* ZnInGaTeSe₃ (space group P1, No. 1): r²SCAN (remark: signs depend on the cell's orientation) second-order NLO tensor element d14 -46.4 pm/V, second-order NLO tensor element d32 -8.53 pm/V, second-order NLO tensor element d22 -5.97 pm/V, second-order NLO tensor element d16 5.79 pm/V, second-order NLO tensor element d33 -4.59 pm/V, second-order NLO tensor element d23 -3.97 pm/V
* CdSiAsP (space group Cc): r²SCAN (remark: signs depend on the cell's orientation) second-order NLO tensor element d31 -96.4 pm/V, second-order NLO tensor element d32 96.1 pm/V, second-order NLO tensor element d13 -7.30 pm/V, second-order NLO tensor element d11 3.95 pm/V, second-order NLO tensor element d12 -1.68 pm/V, second-order NLO tensor element d33 0.04 pm/V
* Mg₄P₆N₁₂S (space group I-43m, No. 217): r²SCAN (remark: signs depend on the cell's orientation) second-order NLO tensor element d14 2.58 pm/V
* AgAlGeTe₄ (space group I-4, No. 82): r²SCAN (remark: signs depend on the cell's orientation) second-order NLO tensor element d14 182 pm/V, second-order NLO tensor element d31 -71.9 pm/V
* CaAl₂SiO₆ (space group Cc, No. 9): r²SCAN (remark: signs depend on the cell's orientation) second-order NLO tensor element d11 0.66 pm/V, second-order NLO tensor element d31 0.40 pm/V, second-order NLO tensor element d12 -0.16 pm/V, second-order NLO tensor element d32 -0.15 pm/V, second-order NLO tensor element d13 -0.08 pm/V, second-order NLO tensor element d33 -0.08 pm/V
* strontium aluminate (SrAl₂O₄) (space group P2₁, No. 4): r²SCAN (remark: signs depend on the cell's orientation) second-order NLO tensor element d23 -0.24 pm/V, second-order NLO tensor element d16 0.04 pm/V, second-order NLO tensor element d22 0.03 pm/V, second-order NLO tensor element d14 0.03 pm/V
* Bi14WO24 (space group P1): r²SCAN (remark: signs depend on the cell's orientation) second-order NLO tensor element d33 -2.17 pm/V, second-order NLO tensor element d13 -0.88 pm/V, second-order NLO tensor element d32 0.79 pm/V, second-order NLO tensor element d31 0.67 pm/V, second-order NLO tensor element d16 0.64 pm/V, second-order NLO tensor element d12 -0.58 pm/V
* Na₂ZnSi₃O₈ (space group P2₁, No. 4): r²SCAN (remark: signs depend on the cell's orientation) second-order NLO tensor element d23 0.15 pm/V, second-order NLO tensor element d16 0.08 pm/V, second-order NLO tensor element d14 0.07 pm/V, second-order NLO tensor element d22 -0.01 pm/V
* BaSrZnAs₂ (space group Cmc2₁, No. 36): r²SCAN (remark: signs depend on the cell's orientation) second-order NLO tensor element d33 21.4 pm/V, second-order NLO tensor element d32 -13.2 pm/V, second-order NLO tensor element d31 7.06 pm/V
* K₃Ta₃O₆(BO₃)₂ (space group P-62m, No. 189): r²SCAN (remark: signs depend on the cell's orientation) second-order NLO tensor element d11 0.88 pm/V
* wurtzite-kesterite copper zinc silicon sulfide: r²SCAN (remark: signs depend on the cell's orientation) second-order NLO tensor element d32 -12.6 pm/V, second-order NLO tensor element d31 9.55 pm/V, second-order NLO tensor element d11 -7.05 pm/V, second-order NLO tensor element d33 2.80 pm/V, second-order NLO tensor element d13 -1.54 pm/V, second-order NLO tensor element d12 -0.09 pm/V
* CdSiN2 (space group Pna21): r²SCAN (remark: signs depend on the cell's orientation) second-order NLO tensor element d33 5.73 pm/V, second-order NLO tensor element d32 -4.52 pm/V, second-order NLO tensor element d31 0.35 pm/V